Computed values

Ba2ZrTiO6 (P4mm), -3% biaxial strain in the (110) plane, other dimensions held by DFT (PBEsol) -> lowest ω_opt(Γ) (< 0 if imaginary) 101.7 cm-1
Co2Mn (I4/mcm) by DFT (PBEsol) -> calculated density 8.792 g/cm3, avg. NN distance rNN 2.210 angstrom, a-axis length 5.544 angstrom, c 4.247 angstrom, ⟨dNN⟩ (Mn site, 10-fold coordination) 2.329 angstrom
LiBi (P4/mmm), at 2 GPa by DFT (PBEsol) (remark: without LO-TO splitting) -> top zone-centre optical mode 294 cm-1
GeSc2S2Te2, sheet, -1% biaxial strain in its plane by DFT (LDA) -> elastic strain energy 2.346 meV per atom, mean in-plane 2D stress (positive = tensile) -1.822 N/m